Simulation summary

NbVCSi (R3m) by MACE-MPA-0 (machine-learned potential) => B0 175 GPa
SnSSe (P3m1) by PBE+D3(BJ) => enthalpy of formation -0.44 eV atom⁻¹
Tl3AsSe2S (Cm), +1.6% axial strain along [001] at fixed cross-section by GGA-PBEsol => electron effective mass m* 0.33 m₀
rock-salt BaSe (Fm-3m), P = 2 GPa by GGA-PBEsol => length of lattice vector a 6.453 Å, ρ 5.347 g/cm3, mean nearest-neighbor separation 3.226 Å, shortest Se nearest-neighbour distance 3.226 Å, maximum first-shell Se–neighbour separation r_max 3.226 Å, ΔV/V0 -4.376 %; vs experimental value: BaSe (cubic, Fm-3m) at ambient pressure: a = 6.633 Å, density = 5.02 g/cm³ (298 K)
Hf2WVO8 (C2/m) by GGA-PBE => shortest W nearest-neighbour distance 1.953 Å, maximum first-shell W–neighbour separation r_max 2.003 Å
ZnCu3O4 (P4mm) by PBE+D3(BJ) => density of states within about 0.2 eV of the Fermi energy 0.383 states/eV per atom
GaAlPSb (Pmm2), +1% biaxial strain in the (010) plane by GGA-PBEsol => maximum first-shell Sb–neighbour separation r_max 2.628 Å, strain perpendicular to the (010) plane -0.561 %
Ge3Si5 (Amm2), -1.6% uniaxial strain along [010] by GFN1-xTB (tight binding) => softest optical mode frequency at q = 0 (negative if unstable) 63.80 cm-1
4H-GeC (P63mc), started as P63mc (form 2) by optB88-vdW => average volume per atom 12.5 Å³ per atom
ordered HgSe0.5Te0.5 (Amm2) by GGA-PBE => ρ 8.695 g/cm3, length of lattice vector a 5.602 Å, cell length b 5.848 Å, length of lattice vector c 7.086 Å, average Hg-site bond length (5 nearest neighbors) 2.931 Å
Bi2CS (Cm) by SevenNet-l3i5 (machine-learned potential) (remark: doubtful: this method may have relaxed the cell to another structure than the given one) => B0 120 GPa
NaLaS2 (I4_1/amd) by GGA-PBE => calculated direct band gap 2.321 eV